Calculated properties

formula, system, method, remark, result
bare wurtzite ZnO(10-10), surface Zn atom (bonded to 4 O; 0.8 Å below the surface's top heavy atom; one of 8 alike), PBEsol ΔSCF on r²SCAN+rVV10 geometries, -, zinc 2p3/2 core-electron binding energy shift (ΔCEBE) from the same level in the substrate -0.29 eV
bare amorphous InGaZnO4, "surface Zn atom (bonded to 3 O, and to Cl of the adsorbate; 0.8 Å below the adsorbate-free surface's top heavy atom; one of 2 alike) beside reacted Cl2 (split into Cl (on Zn) and Cl (on O and Zn)), coverage 0.86 per nm²", HSE06 ΔSCF on r²SCAN+rVV10 geometries, "its lab check passed, but had no case like this; one small patch, and a learned potential made the glass; other products may be lower", zinc 2p3/2 core-electron binding energy shift (ΔCEBE) from the same level in the substrate 0.84 eV
clean Ru(0001), "Zn atom (in CH3Zn; bonded to C, and to 3 Ru of the surface) of reacted ZnMe2 (split into CH3Zn (on Ru) and CH3 (on Ru)), coverage 0.99 × 10¹⁴ cm⁻²", RPBE ΔSCF on r²SCAN+rVV10 geometries, not checked against measurements; other products may be lower, "core-level Zn 2p3/2 binding-energy shift (relative to Zn bonded to 2 C in gaseous ZnMe2, after adding the adsorbate-free surface's work function) -2.81 eV"
clean Si(100)-p(2×2) with buckled dimers, "Zn atom (in CH3Zn; bonded to C, and to Si of the surface) of reacted ZnMe2 (split into CH3Zn (on Si) and CH3 (on Si)), coverage 0.85 × 10¹⁴ cm⁻²", r²SCAN ΔSCF on r²SCAN+rVV10 geometries, not checked against measurements; other products may be lower, core-level Zn 2p3/2 binding-energy shift (relative to Zn bonded to 2 C in gaseous ZnMe2) -1.32 eV; initial-state part of the Zn 2p3/2 shift (relative to Zn bonded to 2 C in gaseous ZnMe2) 0.90 eV; final-state (screening) part of the Zn 2p3/2 shift (relative to Zn bonded to 2 C in gaseous ZnMe2) -2.22 eV
(101) surface of α-cristobalite SiO2 with a single-silanol density of 4.9 nm⁻², "Zn atom (in C2H5Zn; bonded to C, and to O of the surface) of the adsorbed product of the step O-SiMe3* + ZnEt2 → O-ZnEt* + SiMe3Et (earlier: SiMe3(NMe2) binds at O-H and loses NMe2 as HNMe2), coverage 0.61 × 10¹⁴ cm⁻²", PBEsol ΔSCF on r²SCAN+rVV10 geometries, not checked against measurements; the product may have lower forms, core-level Zn 2p3/2 binding-energy shift (relative to Zn bonded to 2 C in gaseous ZnEt2) -0.32 eV
clean Ir(111), "Zn atom (in C2H5Zn; bonded to C, and to 3 Ir of the surface) of reacted ZnEt2 (split into C2H5Zn (on Ir) and C2H5 (on Ir)), coverage 0.98 × 10¹⁴ cm⁻²", PBEsol ΔSCF on r²SCAN+rVV10 geometries, not checked against measurements; other products may be lower, "core-level Zn 2p3/2 binding-energy shift (relative to Zn bonded to 2 C in gaseous ZnEt2, after adding the adsorbate-free surface's work function) -1.95 eV"
clean (-111)-oriented monoclinic HfO2 surface, "Zn atom (bonded to 2 C, and to 2 O of the surface) of intact adsorbed ZnEt2, coverage 0.76 × 10¹⁴ cm⁻²", HSE06 ΔSCF on r²SCAN+rVV10 geometries, not checked against measurements, core-level Zn 2p3/2 binding-energy shift (relative to Zn bonded to 2 C in gaseous ZnEt2) -2.02 eV